Computed values

Crystal & Symmetry & Method & Reflectance (450 nm) [%] & Reflectance (550 nm) [%] & Reflectance (633 nm) [%] & Reflectance (650 nm) [%] \\
\hline
Ti6NiAl2 & P-62m & r²SCAN & 52 & 54 & 53 & 54 \\
ZnFe$_4$ & Fmmm, No. 69 & r²SCAN & 50 & 54 & 59 & 59 \\
Ir$_2$RuSc$_3$Ge$_3$ & Amm2, No. 38 & r²SCAN & 44 & 41 & 50 & 52 \\
PdIr$_4$Ta$_5$ & P4/mmm, No. 123 & r²SCAN & 55 & 50 & 44 & 43 \\
Ga$_3$Ir$_4$Y$_2$Ge & P-4m2, No. 115 & r²SCAN & 53 & 53 & 56 & 56 \\
Pr2Pd2Cd & P4/mbm & r²SCAN & 46 & 53 & 51 & 52 \\
Ti2TaZnC & P4/mmm & r²SCAN & 59 & 52 & 51 & 50 \\
Sc3GaO & C2/m & r²SCAN & 46 & 48 & 50 & 50 \\